At the DFT (r2SCAN) level, Co5Pt4 in Fm-3m shows a D_calc of 15.09 g/cm³, an energy above the lowest-energy combination of other phases of 99 meV atom⁻¹, an atomization energy per atom of 5.19 eV atom⁻¹ and a density of states at the Fermi level of 0.75 per eV per atom.
According to DFT (r2SCAN), orthorhombic ordered Mg0.5Cd0.5 in #51 (spin-orbit: if heavy) has a r2SCAN resistivity of a square wire of width 8 nm at 300 K, including any spin-orbit correction of 14.7 μΩ-cm.
At the r2SCAN+rVV10 level, orthorhombic ZnHgAsI in #33 shows a bulk modulus B of 22 GPa.
According to DFT (r2SCAN), Pt2HfO6 in P42/mnm has a mean linear thermal expansion coefficient at 300 K within the full quasi-harmonic approximation (r2SCAN) of 2.3 ppm/K, an absolute ratio of negative- to positive-Grüneisen mode contributions to thermal expansion at 300 K, calculated with r²SCAN of 27 % and a phonon thermal conductivity divided by linear expansion coefficient at 300 K from r2SCAN of 8.61 MW/m.
According to hybrid DFT (HSE06), pyrochlore Ru2Ca2O7 has a computed E_g^dir of 0.85 eV.
At the hybrid DFT (HSE06) level, tetragonal AlPS4 (aluminum thiophosphate) in #112 shows a computed electronic band gap of 3.73 eV.
According to hybrid DFT (HSE06), LiBe2GaSe4 in I-4 (temperature: 300) has a lattice thermal conductivity along the most conductive direction at 300 K from the Boltzmann transport equation with HSE06 of 20.53 W/(m·K), an average isotopically pure lattice thermal conductivity at 300 K (BTE, HSE06) of 21.37 W/(m·K), a four-phonon scattering fraction for heat-carrying phonons at 300 K (BTE, HSE06) of 6.1 %, a phonon mean-free-path at a normalised accumulated thermal conductivity of 0.5 at 300 K (Peierls–Boltzmann equation, HSE06) of 158.2 nm, a κ_lat (a axis, 300 K, HSE06 BTE) of 20.53 W/(m·K) and a κ_ph,b (300 K, HSE06 BTE) of 20.53 W/(m·K).
According to DFT (r2SCAN), the (112) facet of tetragonal ordered PbSe0.2S0.8 in #87 has a γ_surf of 0.28 J m⁻².